The reaction O-H* + Ta(NMe2)5 → O-Ta(NMe2)4* + HNMe2 (first ligand exchange) on hydroxylated (0001) surface of α-Al2O3 with a bridging OH density of 15.3 nm⁻² (periodic surface cell, 1.37 nm²) was studied in r2SCAN+rVV10 (remark: not checked against measurements), where its pre-reaction adsorption energy, negative when bound equals -0.90 eV, its overall reaction energy at the best site found, separated reactants to separated products equals -0.92 eV and its energy of reaction from isolated reactants to adsorbed products, before any product desorbs equals 0.30 eV.
gaseous NiCl2 (name: nickel dichloride) was studied in ωB97M-V//ωB97X-D3(BJ), where its Ni 3d component of the MO emptied upon vertical ionization equals 77 %, its Cl 3p component of the MO emptied upon vertical ionization equals 15 %, its Ni 4s component of the MO emptied upon vertical ionization equals 7 % and its RMS radius of the orbital vacated by vertical ionization equals 1.1 angstrom.
the gas-phase dissociation InMe2(NHtBu) → InMe(NHtBu) + CH3 was studied in B2GP-PLYP-D3(BJ)//ωB97X-D3(BJ) (remark: not checked against measurements), where its bond dissociation energy at 0 K equals 2.66 eV.
Within ωB97M-V//r2SCAN+rVV10, the reaction O-H* + Ru(EtCp)(dmpd) → O-Ru(EtCp)* + Hdmpd (Ru(EtCp)(dmpd) = (2,4-dimethylpentadienyl)(ethylcyclopentadienyl)ruthenium) at a full inhibitor layer of (dimethylamino)trimethylsilane (bound by SiMe3(NMe2) + H* → SiC3H9* + C2H7N; 0.7 per nm²) on methylated amorphous SiO2 with 2.8 × 10¹⁴ Si-CH3/cm² and 1.4 × 10¹⁴ OH/cm² (SiOCH model) (simulation cell cross-section 1.45 nm²) (remark: not checked against measurements; one patch of a glass that a learned potential made; the slab may have a lower form; the top may be a constrained point on the way into the layer) is found to have a ΔETS (vs. separated reactants) of 1.02 eV and a transition-state energy difference between the inhibited and uninhibited surfaces (inhibited − uninhibited, each at its best site) of 0.59 eV.